Computed values

Sn4Ag3Au2Ni3 [P2/m, #10] by DFT-PBE => mean bond length at the Au site for 12-fold coordination 2.944 angstrom
BiAuAg4 [C2, #5] by DFT-PBE => mean bond length at the Au site for 12-fold coordination 3.046 angstrom, mean bond length at the Ag site for 12-fold coordination 3.047 angstrom